First-principles data

formula & system & method & remark & log10 of the prefactor of the reaction from the adsorbed state in s⁻¹ (250 °C) & log10 of the rate constant of the reaction from the adsorbed state in s⁻¹ (250 °C) \\
\hline
bare Cu(110) slab & reaction HfCl4 → HfCl3* + Cl* at a full inhibitor layer of butanethiol (bound by BuSH → C4H9S* + ½ H2; 5.6 per nm²), less one molecule per cell,, 1.08 nm² supercell, gas pressure 10 Pa & transition-state theory on r2SCAN+rVV10 & not checked against measurements; from a constrained structure, not a true saddle; the inhibitors move aside, over an unknown barrier; the top may be a constrained point on the way into the layer; with estimated vibrations & 12.6 & 3.1 \\